Within transition-state theory on r2SCAN+rVV10, the reaction O-[C4H12NSi]* + Ru(EtCp)2 → O-Ru(EtCp)* + [C4H12NSi]EtCp (Ru(EtCp)2 = bis(ethylcyclopentadienyl)ruthenium) at a full inhibitor layer of bis(dimethylamino)dimethylsilane (bound by SiMe2(NMe2)2 + H* → SiC4H12N* + C2H7N; 0.7 per nm²) on methylated amorphous SiO2 (a model of SiOCH), with 2.8 Si-CH3 and 1.4 OH per nm² (1.45 nm² cell, gas at 10 Pa) (remark: not checked against measurements; a higher saddle may lie on the way; from a constrained structure, not a true saddle; one patch of a glass that a learned potential made; the slab may have a lower form; with estimated vibrations) is found to have a log10 of the prefactor of the reaction from the adsorbed state in s⁻¹ (250 °C) of 13.2 and a log10 of the rate constant of the reaction from the adsorbed state in s⁻¹ (250 °C) of -23.7.
The reaction Ru(C6H6)(chd) → Ru(chd)* + C6H6* (Ru(C6H6)(chd) = (benzene)(1,3-cyclohexadiene)ruthenium) at a full inhibitor layer of (dimethylamino)trimethylsilane (bound by SiMe3(NMe2) → SiC5H14N* + ½ H2; 1.9 per nm²) on Ru(0001) (clean surface) (1.57 nm² cell, gas at 10 Pa) was studied in transition-state theory on r2SCAN+rVV10 (remark: not checked against measurements; from a constrained structure, not a true saddle; the inhibitors move aside, over an unknown barrier; the top may be a constrained point on the way into the layer; with estimated vibrations), where its log10 of the prefactor of the reaction from the adsorbed state in s⁻¹ (250 °C) equals 12.9 and its log10 of the rate constant of the reaction from the adsorbed state in s⁻¹ (250 °C) equals 8.6.